{"formula": "reaction N2H4* → 2 NH2* on Ru(10-15) precovered with 1.2 chd per nm²", "case": "1.69 nm² cell, chd: 1,3-cyclohexadiene", "xc": "harmonic transition-state theory on r²SCAN+rVV10//rev-vdW-DF2", "remark": "the same calculation in rev-vdW-DF2 missed its lab check on clean surfaces' barriers", "log₁₀ of the forward rate constant kf (s⁻¹) at 200 °C": 10.6, "log₁₀ of the forward rate constant kf (s⁻¹) at 300 °C": 11.1, "log₁₀ of the forward rate constant kf (s⁻¹) at 400 °C": 11.5, "log₁₀(k_−1/s⁻¹), reverse step, per site with θ = 1 for each reacting adsorbate, T = 300 °C": -13.0}
{"formula": "uncovered (110) surface of GeO₂ with the rutile structure", "case": "ordered monolayer of the amine C4H11N (R-NH2 → RNH2*, R = butyl), Γ = 2.8 molecules nm⁻², 1/cell", "xc": "rev-vdW-DF2", "remark": "this kind of calculation missed its lab check; sensitive to the slab's thickness", "monolayer height, measured from the uncoated surface's highest atom to the molecules' highest atom with H omitted [Å]": 3.1}
{"formula": "H loss from adsorbed CoH(PF₃)₄ to give Co(PF₃)₄* and H* on the Co/Si termination of CoSi(100) after preadsorption of 5.1 CH₃/nm²", "case": "A = 1.56 nm²", "xc": "harmonic transition-state theory on optB88-vdW//rev-vdW-DF2", "remark": "the same calculation in rev-vdW-DF2 missed its lab check on clean surfaces' barriers; the barrier may be too high, as the path starts above the reactants' lowest state; may be too fast, as any rise to the separated fragments isn't counted", "log10(reaction probability per collision from the gas) at 300 °C, site blocking by the layer ignored": -2.5}
{"formula": "(Ba, Ta)-codoped t-HfO₂ (P42/nmc) with dopants on 6.25% and 12.5% of cation sites, respectively", "case": "zero pressure, one Hf₂₆Ta₄Ba₂O₆₄ SQS", "xc": "DFT-PBEsol", "remark": "the same calculation in r2SCAN+rVV10 missed its lab check; the tetragonal cell is distorted, and is tetragonal only on average", "ΔE vs. Pca2_1 [meV per formula unit]": 18.0}
{"formula": "gas-phase dissociative electron attachment e⁻ + SbCl2(OiPr) → SbCl2⁻ + OiPr", "xc": "ωB97M-V//ωB97X-D3(BJ)", "remark": "not checked against measurements; a ground state's spin is unsure", "0 K thermochemical limit for the reaction [eV]": 1.28}
{"formula": "In-Zn-O in the amorphous phase (In:Zn at. ratio 1:2)", "case": "O atom (bonded to 2 In and 1 Zn; to 3 In and 1 Zn without the defect; 3.19 Å from the defect) at an O vacancy holding one H (charge -1; as H on metal; the missing O was bonded to 4 Zn; nearest metals Zn at 1.6 Å, Zn at 1.6 Å, Zn at 1.8 Å, Zn at 2.1 Å and Zn at 3.3 Å)", "xc": "HSE06 on r²SCAN geometries", "remark": "such values missed their lab check; a learned potential made the glass; it may ionize in a larger cell; metals trap two of the electrons, and in HSE06 such forms are almost never as stable as charge +1", "C_Q(¹⁷O) [MHz]": 2.96}
{"formula": "bixbyite In₂O₃", "sg": "#206", "case": "substitutional Li impurity at the In site, C2 In site, +1 charge, spin-polarized with 1 unpaired electron(s), phonon–carrier scattering neglected, defect density 1e20 cm⁻³", "xc": "HSE06 (partly with r²SCAN force constants) + T-matrix and Boltzmann transport", "remark": "the same calculation in r2SCAN missed its lab check on dopants that give free carriers; the defect's scattering is probably a little low; leaves out scattering by the defect's spin or reorientation; rough, as an atom is too loosely held to be harmonic", "decrease in the lattice contribution to the thermal conductivity at 300 K [%]": 22, "increase in thermal resistivity at 300 K [m K/kW]": 22}
{"formula": "In-Zn-O in the amorphous phase (In:Zn at. ratio 5:1)", "case": "O atom (bonded to 4 In; 3.25 Å from the defect) at interstitial H (charge -1; as a hydroxyl; nearest metals Zn at 2.5 Å, Zn at 2.7 Å, In at 2.8 Å, In at 2.8 Å and In at 2.9 Å)", "xc": "DFT-r2SCAN", "remark": "not checked against measurements; a learned potential made the glass; it may ionize in a larger cell; metals trap two of the electrons, and in HSE06 such forms are almost never as stable as charge +1; without the cell's charged background, about 0.2 eV higher per unit of positive charge; with the core hole its sign may differ", "ΔEB(O 1s, initial state) with respect to the pristine-film O average [eV]": 0.48, "initial-state O 1s core-level shift (CLS) from the same atom's binding energy in the pristine structure [eV]": 0.00}
{"formula": "Mn substituting for Al at the coincidence interface of Al-terminated θ-CuAl2(001) with Ti(0001)", "case": "Al-site substitution 3.3 Å from the interfacial plane, one impurity atom per 1.08 nm², supercell of 3:15 surface unit cells, 15° in-plane rotation, 0.1% and -3.6% strain applied to Ti", "xc": "DFT-r2SCAN", "remark": "not checked against measurements; an idealized interface, with no sites tried inside the Ti; the partner has distorted; the host has moments that may be an artifact; the interface was relaxed in a higher electronic state", "ΔE_seg from a substitutional site in bulk CuAl₂ (negative = attractive) [eV]": -0.17}
{"formula": "rutile TiO₂ supercell (16 formula units) with 1 Y substituting for Ti and 1 Cl for O", "case": "energetically most favorable arrangement found, stress-free monoclinic cell (Cm), referred to ideal rutile axes with a ≤ b", "xc": "r²SCAN+rVV10", "remark": "this method missed its lab check; the rutile cell can't hold a distortion that may lower it; the cell is polar, so this may be a frozen ferroelectric's response; undoped rutile TiO2 comes out much too soft", "polar soft-mode frequency ωSM along a [cm⁻¹]": 29, "soft-mode frequency ωs in the b direction [cm⁻¹]": 29, "wavenumber of the soft transverse optical phonon polarised along c [cm⁻¹]": 77, "fraction of the a-axis ionic permittivity due to the soft mode": 0.11, "Δε_soft/ε_ion along b": 0.11, "relative contribution of the soft mode to the lattice dielectric constant along c": 0.35}
{"formula": "hexagonal La₂O₃", "sg": "#164", "case": "F-Sr pair (F_O–Sr_La), charge +1, spin 1/2, on the O site with 6 La at a mean 2.73 Å, about C1 symmetry, nucleus: La with 7 O at 2.29 to 2.82 Å, 2.82 Å from the atom with the most spin", "xc": "DFT-HSE06", "remark": "a lower, rearranged state exists; the isotropic part lacks core polarization", "principal ¹³⁹La hyperfine coupling of smallest magnitude [MHz]": -7.96, "lanthanum-139 principal hyperfine constant A2 (second largest in magnitude) [MHz]": -29.8, "lanthanum-139 principal hyperfine constant Azz (largest in magnitude) [MHz]": -30.5}
{"formula": "N adatom on clean NiO(100)", "case": "adsorbate density 0.73 nm^-2", "xc": "r²SCAN+rVV10", "remark": "no Hubbard U; a bond of the surface opens", "adsorbate net charge from Bader analysis [e]": -0.49, "adsorbate-induced shift of the vacuum level [eV]": 0.06, "modulus of the adsorbate's Hirshfeld-projected spin magnetic moment [Bohr magnetons]": 0.40}